Calculated properties

AgScTe2 in P4/mmm, at 1 GPa | PET-OMat-S (machine-learned potential) | enthalpy relative to the P-4m2 phase -46.69 meV/atom
monoclinic scandium tantalate (ScTaO4) in #13, at p = 10 GPa | PET-OMAD-S (machine-learned potential) | enthalpy relative to the P-4m2 phase -42.90 meV/atom